Simulation summary

Q: What does r2SCAN meta-GGA give for tetragonal Pt4Sr2GeSb3 (P-4m2)?
A: The (ρλ)_max (worst transport axis) is 31.1 ×10⁻¹⁶ Ω m².

Task: estimate the r2SCAN meta-GGA result for CuAg2Zn8 (C2/m).
Answer: unscreened plasma energy of the conduction electrons 8.24 eV, minimum Drude plasma frequency over polarization directions 7.41 eV, lowest plasmon energy ħω_pl 11.32 eV, −Re(ε)/Im(ε) at a wavelength of 633 nm 1.1, solar absorptance at zero transmittance 20 % and T_vis of a 10 nm film 17 %

Q: What does r2SCAN meta-GGA give for orthorhombic zirconium nickel silicide Zr2Ni3Si4 (Cmce)?
A: The bare plasma frequency ω_pl is 3.08 eV, the root mean square (RMS) electron velocity on the Fermi surface is 3.76 ×10⁵ m/s, the ρ_0λ product is 20.8 ×10⁻¹⁶ Ω m², the lowest Drude plasma frequency is 2.35 eV, the maximum Drude plasma frequency is 3.54 eV and the product of resistivity and electron mean free path along the most favourable axis is 15.2 ×10⁻¹⁶ Ω m².

Task: estimate the r2SCAN meta-GGA result for orthorhombic Dy-Ni-Sn compound DyNiSn (Pnma).
Answer: G 46.5 GPa, tensile modulus 121 GPa, ν 0.30, D_calc 9.37 g/cm^3, inverse volume compressibility 97.9 GPa and universal anisotropy index A^U 0.43